Computed values

PBEsol ΔSCF on r2SCAN+rVV10 geometries predicts that a C atom (in C9H23HfN2O; bonded to 3 H and N; 3.0 Å above the adsorbate-free surface's top heavy atom) of the adsorbed product of the step O-Hf(NEtMe)3* + iPrOH → O-Hf(NEtMe)2(OiPr)* + HNEtMe (earlier: Hf(NEtMe)4 binds at O-H and loses NEtMe as HNEtMe) on low-cristobalite SiO$_{2}$ (101) facet terminated by single silanols at 4.9/nm² (coverage 0.61 per nm²) (remark: not checked against measurements; the product may have lower forms) has an E$_{B}$(C 1s) − E$_{B}$(C 1s of C bonded to 3 H and one N in gaseous TEMAH) of 0.26 eV.